| Crystal | System | Theory | Remark | Result |
|---|---|---|---|---|
| gaseous V(OH) | name: hydroxovanadium | ωB97M-V//ωB97X-D3(BJ) | - | V(4s) character of the attached electron's orbital at the anion's equilibrium geometry 77 %; weight of the relaxed anion's excess-electron orbital outside the span of the occupied free-atom shells 18 %; r.m.s. radius of the attached electron's orbital in the geometry-optimised anion 2.7 Å |
| gaseous VI | name: vanadium monoiodide | ωB97M-V//ωB97X-D3(BJ) | a ground state's spin is unsure | V(4s) character of the attached electron's orbital at the anion's equilibrium geometry 77 %; I(5p) character of the attached electron's orbital at the anion's equilibrium geometry 6 %; weight of the relaxed anion's excess-electron orbital outside the span of the occupied free-atom shells 14 %; r.m.s. radius of the attached electron's orbital in the geometry-optimised anion 2.5 Å |